PBEsol on r2SCAN+rVV10 geometries run on m-HfO2 (011) slab in vacuum (P21/c, 8 cation layers), O adatoms bound as peroxide, 3 per 37 Å² on each surface (remark: not checked against measurements) finished: surface energy per unit area (mean of both faces, relative to the crystal and free O2 at 0 K) = 2.22 J m-2, relative energy (references: bulk monoclinic P21/c and free O2, 0 K) = 644.4 meV per cation, energy of the peroxide-bearing film minus that of the bare film and the O2 consumed, per added O = 0.451 eV, magnitude of the vacuum potential step across the slab = 1.21 eV
r2SCAN+rVV10 run on bare Mo(110), band of the in-plane vibration of H bonded to three Mo (the lower in wavenumber of 2 such; one mode per cell) at the reacting site before the step Br* + H* → HBr (earlier: HBr dissociates at a bond to H), 1.1 nm² cell (remark: such values missed their lab check in r2SCAN+rVV10) finished: harmonic normal-mode frequency = 804 cm-1, harmonic wavenumber after deuteration (H → D) = 569 cm-1
r²SCAN run on interstitial hydrogen in amorphous indium zinc oxide (In:Zn = 5:1), charge state -1, H forms a hydroxyl on an O with one Zn (2.17 Å) and two In neighbours (2.20, 2.34 Å), nearest other O 1.53 Å from H (remark: a learned potential made the glass; this method's wavenumbers just missed their lab check) finished: harmonic O–H stretch wavenumber = 2815 cm-1, O-H bond length = 1.009 Å, Bader charge of H = 0.61 e
r²SCAN run on orthorhombic tantalum platinum telluride TaPtTe5 (Cmcm), structure optimized with r2SCAN, axes chosen so that c > b > a (remark: without dispersion, so weakly bound layers or chains may lie too far apart) finished: vF (Fermi-surface average) = 7.75 ×10⁵ m/s